InGa4AlP6 (space group Pmm2, No. 25), silicon incorporated on the gallium sublattice (site 2 of 4), 1/8 substitution by SCAN+rVV10 (remark: doubtful: it includes the strain energy of another functional's geometry) -> substitution energy 1.46 eV
chalcopyrite ZnSiP2 (space group I-42d), Se substituting for Si, 1 in 8 by r2SCAN+rVV10 -> substitution energy 3.19 eV
Cu2O (space group Pn-3m, No. 224), ruthenium incorporated on the copper sublattice, 1/16 substitution by DFT-HSE06 (remark: doubtful: it includes the strain energy of another functional's geometry) -> substitution energy 1.79 eV
hexagonal YGaO3 (space group P6_3cm, No. 185), titanium incorporated on the yttrium sublattice (site 1 of 2), 1/6 substitution by SevenNet-0 (machine-learned potential) -> substitution energy 1.95 eV
MgLi3 (space group Pm-3m, No. 221), aluminum incorporated on the lithium sublattice, 1/24 substitution by SOGGA (remark: doubtful) -> substitution energy -0.19 eV
TaRu6Al5 (space group C2/m), Au substituting for Ru (next to 7 Al, 6 Ru and 1 Ta), 1 in 18 by DFT-PBEsol -> substitution energy -0.10 eV
Ni2In3 (space group P-3m1, No. 164), niobium incorporated on the nickel sublattice, 1/12 substitution by AM05 (remark: doubtful: it includes the strain energy of another functional's geometry) -> substitution energy 1.87 eV
HfTi3C2N2 (space group P4/mmm, No. 123), molybdenum incorporated on the titanium sublattice (next to 4 C and 2 N), 1/12 substitution by DFT (LDA) (remark: doubtful: it includes the strain energy of another functional's geometry) -> substitution energy 2.13 eV